DFT results

| crystal | space group | functional | G [GPa] | Young's modulus (Y) [GPa] |
|---|---|---|---|---|
| GeWO4 | Cmmm | r²SCAN+U | 110 | 291 |